First-principles data

Ir₄Sn₇Ge (P4̄3m, No. 215) by r2SCAN, from the optical spectrum -> plasma energy of the free electrons 5.16 eV
Mo2Tc (P42/mmc), (112) surface by r2SCAN+rVV10 -> surface energy 3.53 J/m2
Na3LaTa4O12 (Im-3) by PBEsol -> density 7.71 g/cm³, states at Fermi level 0.19 per eV per atom
Ag₇TlSe (P4/nmm, No. 129) by isotropic Eliashberg theory in r2SCAN -> superconducting temperature by isotropic Eliashberg theory in r2SCAN 0.0 K
BeP₂ (P2₁, No. 4) by HSE06 -> volume 16.1 Å³/atom
Pt₂Te₃ (R3̄m, No. 166) by r2SCAN+rVV10 -> density 10.70 g/cm³, energy above competing phases -2 meV/atom, cohesive energy 4.37 eV/atom, states at Fermi level 0.26 per eV per atom
MgIn₂N₂ (R3̄m, No. 166) by r2SCAN+rVV10 -> density 6.50 g/cm³, energy above competing phases 0 meV/atom, cohesive energy 3.74 eV/atom
Mg7Si2B10 (Pmn21) by r²SCAN -> density 2.59 g/cm³, energy above competing phases 69 meV/atom, cohesive energy 4.50 eV/atom, states at Fermi level 0.20 per eV per atom
Al₃Te₅(0 0 1) slab (P2₁/c, No. 14) by r²SCAN -> surface energy 0.31 J/m2
NaLiPdH₆ (F4̄3m, No. 216) by r2SCAN+rVV10 -> volume 9.3 Å³/atom
CdGa2GeAs4 (Pmn21) by HSE06 -> calculated least direct gap 0.97 eV
Sc₂₀Zr₇N₂₆ (R3m, No. 160), wavelength: 555, thickness: 200 by PBEsol -> least plasma energy over polarisations 3.86 eV, ratio of the second-greatest to the greatest of the three principal plasma energies 0.97, width of the clear window above the lowest plasmon 0.00 eV, reflectance at 555 nm 14 %, plasmonic quality −ε1/ε2 at 555 nm 0.00, lightness L* 44
HfSnO4 (P-421m) by r²SCAN -> lattice thermal conductivity in its best direction at 300 K by the Boltzmann equation in r2SCAN 25.51 W/(m K)
K₂NaSbSeS₃ (Cmc2₁, No. 36) by r2SCAN, of the electrons alone, at long wavelengths -> birefringence 0.060, refractive index 2.035
HgSi₃C₃ (Pm3̄n, No. 223), temperature: 300 by r²SCAN -> lattice thermal conductivity along c at 300 K by the Boltzmann equation in r2SCAN 81.86 W/(m K)
Cs₂CdTiMo₄O₁₆(0 0 1) slab (P1̄, No. 2) by r²SCAN (remark: may be polar) -> surface energy 0.68 J/m2